Computed values

[r²SCAN+rVV10] OH-terminated α-cristobalite SiO2(101), 4.9 single SiOH/nm², reaction O-AlEt2* + O3 → O-AlEt(OOOEt)* (oxidant's insertion; following O-H* + AlEt3 → O-AlEt2* + C2H6; the grafted Al is bonded to one O and one OH of the surface), cell cross-section 1.63 nm² parallel to the surface (remark: an electron probably moves on adsorption; the surface has already gained unpaired spins): ZPE(adsorbed state before reaction) − ZPE(separated reactants) = -0.02 eV